Simulation summary

PBEsol predicts that the (10-10) surface of HfTi2N3 (P-3m1) (5.3 Å film) has an E$_{vac}$ − E$_F$ of 4.13 eV.
r2SCAN predicts that the (010) surface of MnP-type PdSi (Pnma) (3.5 Å film) has an E$_{vac}$ − E$_F$ of 4.65 eV.